Calculated properties

CH3F on clean CoSi2(111) with a Si-Co-Si trilayer termination, coverage 0.91 per nm², intact by r²SCAN+rVV10 → net Bader charge on the adsorbate -0.02 e, work function change on adsorption -0.32 eV